BaNiSe2O8 (R-3) by DFT (LDA) => magnetic moment 0.2 μB per atom
monoclinic Rb6GaBAs4 (#5), using the Cs6GaBAs4 cell parameters by DFT-HSE06 => avg. NN distance r_NN 2.808 Å, average distance from the Rb site to the atoms in its nearest-neighbour shell 3.872 Å
Pb2HfNbO6 (P4/mmm) by DFT-PBEsol => theoretical bandgap 0.0 eV
tetragonal FeCoNi2 (#139) by EAM (force field) => bulk modulus 161 GPa
tetragonal CrNi2Rh (#123) by PBEsol+DMFT => theoretical bandgap 0.0 eV
monoclinic Rb4BeAsP (#8) by PET-MAD-S 1.6 (machine-learned potential) => bulk modulus 16 GPa
orthorhombic YAl2GaN4 (#65), using the ScAl2GaN4 cell parameters by DFT-HSE06 => theoretical min. direct gap 3.529 eV
monoclinic Ir2Ga5 (#15), uniaxial strain ∥ [010]: -3% by DFT-HSE06 => theoretical bandgap 0.0 eV
orthorhombic MgHg2Be2Te5 (#44) by SevenNet-0+D3(BJ) (machine-learned potential) => ΔH_f -0.3 eV/atom
HfZr3N4 (C2/m), -0.75% uniaxial strain along [100] by DFT-r2SCAN => a-axis lattice constant 10.64 Å, b lattice parameter 3.235 Å, length of lattice vector c 5.611 Å, mass density 8.872 g/cm³, avg. NN distance r_NN 2.254 Å, shortest N–X distance (X in the first shell) 2.233 Å
K3GaH2F4 (C2/m) by DFT-HSE06 => theoretical bandgap 7.1 eV
trigonal Hg3Zn5S5Se3 (#156), (0001) biaxial strain, ε = -0.5% by DFT-r2SCAN => a-axis lattice constant 3.971 Å, length of lattice vector c 26.80 Å, mass density 6.015 g/cm³, avg. NN distance r_NN 2.412 Å, shortest Zn–X distance (X in the first shell) 2.319 Å, largest Zn–ligand distance in the first coordination shell 2.450 Å
orthorhombic Ca2Zn4AlSn3 (#21) by PET-OMat-S (machine-learned potential) => V/N 23 Å^3/atom
monoclinic Y4GaInN6 (#12) by DFT-PBEsol => reciprocal of the direction-averaged inverse hole effective mass 0.548 m₀
rhombohedral Mg4HgSe5 (#166) by DFT-HSE06 => onset energy of strong light absorption (abs. coeff. 10/μm) 2.788 eV, optical reflectivity at a wavelength of 589 nm 24.94 %, real part of the complex refractive index at 589 nm 2.994, extinction coefficient k at 589 nm 0.054, real part of the complex refractive index at 193 nm 2.155, extinction coefficient k at 193 nm 2.319
trigonal NiRhF6 (#149) by HSEsol => theoretical bandgap 1.8 eV
Sr2Fe2O5 (Pbcm), +0.8% uniaxial strain along [010] by DFT-HSE06 => magnetic moment 1.1 μB per atom
tetragonal V2Ir3Zn (#123) by DFT-PBEsol => V/N 14 Å^3/atom
rhombohedral NaFeSb2O6 (#146) by DFT-HSE06 (remark: not the ground state) => V/N 14 Å^3/atom
trigonal SrLaPt2P2 (#164) by PET-OMat-S (machine-learned potential) (remark: without LO-TO splitting) => ω_max(Γ) 276 cm-1
monoclinic Li4SiGeS6 (#8), (001) biaxial strain, ε = -1.5% by vdW-DF-cx => theoretical bandgap 1.2 eV
rhombohedral LiCa2AgCl6 (#146) by DFT-r2SCAN => onset energy of strong light absorption (abs. coeff. 10/μm) 5.672 eV, optical reflectivity at a wavelength of 589 nm 8.114 %, real part of the complex refractive index at 589 nm 1.797, extinction coefficient k at 589 nm 0.000, real part of the complex refractive index at 193 nm 2.230, extinction coefficient k at 193 nm 0.275
AgAlPbS4 (C2) by HSEsol => theoretical bandgap 1.0 eV
trigonal MgPb5Se2Te4 (#156) by PET-OMat-S (machine-learned potential) => V/N 40 Å^3/atom